Formula, Space group, System, Functional, Remark, Result
Ge, #194, "Pb_Ge at the (0001) I3 (T2) stacking fault, charge 0, relative to its site in the bulk", PBEsol on rescaled r2SCAN geometries (VASP), not checked against measurements, "E_seg (hexagonal stacking, 1.2 Å from the fault midplane) -0.002 eV; site energy at 2.1 Å from the fault center (cubic stacking) 0.036 eV"
SiC, F-43m, "P on Si's site at the intrinsic stacking fault on (111), charge +1, relative to its site in the bulk on the polar fault's lower-energy side", HSE06 on r2SCAN geometries (VASP), not checked against measurements; uncertain by about 0.01 eV from the potential step across the fault, "E_site at d = 0.3 Å from the fault center (cation-face side, hexagonal layer) 0.163 eV; E_site (hexagonal stacking, 2.2 Å from the fault midplane toward the anion face) 0.267 eV; segregation energy in a cubic-stacked layer 2.8 Å from the fault centre towards the cation face 0.020 eV"
Al, #225, "substitutional Cd on the Al site at the (111) intrinsic stacking fault, relative to its site in the bulk", RPBE on rescaled r2SCAN geometries (VASP), not checked against measurements, "E_seg (hexagonal stacking, 1.2 Å from the fault midplane) -0.028 eV; site energy at 3.5 Å from the fault center (cubic stacking) 0.012 eV"
GaAs, #216, "substitutional Zn on the Ga site at the (111) extrinsic stacking fault, charge -1, relative to its site in the bulk on the polar fault's lower-energy side", PBEsol on rescaled r2SCAN geometries (VASP), not checked against measurements; uncertain by about 0.005 eV from the potential step across the fault, "site energy at 1.2 Å from the fault center toward the anion face (cubic stacking) 0.017 eV; E_site at d = 2.0 Å from the fault center (cation-face side, hexagonal layer) 0.013 eV; E_site (hexagonal stacking, 4.5 Å from the fault midplane toward the anion face) 0.009 eV"
Ru, #225, "substitutional Pd on the Ru site at the (111) intrinsic stacking fault, relative to its site in the bulk", RPBE on rescaled r2SCAN geometries (VASP), not checked against measurements, "E_seg (hexagonal stacking, 1.1 Å from the fault midplane) 0.412 eV; site energy at 3.2 Å from the fault center (cubic stacking) 0.081 eV; site energy at 5.4 Å from the fault center (cubic stacking) -0.047 eV"
Si, #227, "substitutional B on the Si site at the (111) intrinsic stacking fault, charge 0, with its carrier, as in a heavily doped crystal, relative to its site in the bulk", HSE06 on r2SCAN geometries (VASP), "not checked against measurements; the cell has little or no gap; may be wrong, to judge by measurements", "E_seg (hexagonal stacking, 0.4 Å from the fault midplane) -0.023 eV; E_seg (hexagonal stacking, 2.8 Å from the fault midplane) -0.018 eV; site energy at 3.6 Å from the fault center (cubic stacking) -0.042 eV"
Au, #225, "substitutional In on the Au site at the (111) intrinsic stacking fault, relative to its site in the bulk", PBEsol on rescaled r2SCAN geometries (VASP), not checked against measurements, "E_seg (hexagonal stacking, 1.2 Å from the fault midplane) -0.094 eV; site energy at 3.6 Å from the fault center (cubic stacking) -0.049 eV"
GaP, #216, "carbon on a phosphorus site at an antiphase domain boundary lying on (110), after sliding sideways from the ideal structure, charge -1, relative to its site in the bulk", r2SCAN (VASP), not checked against measurements; the reference site may not be converged, site energy at 1.0 Å from the fault center with 1 P and 3 Ga neighbors -0.051 eV; relative energy of the site adjacent to 4 gallium atoms at a distance of 2.9 Å from the middle of the fault -0.079 eV; relative energy of the site adjacent to 4 gallium atoms at a distance of 4.8 Å from the middle of the fault 0.008 eV; relative energy of the site adjacent to 4 gallium atoms at a distance of 6.8 Å from the middle of the fault -0.070 eV